Computed values

With r2SCAN meta-GGA, we obtain for Ti2Be2Ge (space group Cmmm) a net magnetic moment μ of 0.00 μB per atom.
With r2SCAN meta-GGA, we obtain for SrCa3SnS5 (space group P1) a ρ of 3.29 g/cm^3 and a cohesive energy of the solid of 4.64 eV/atom.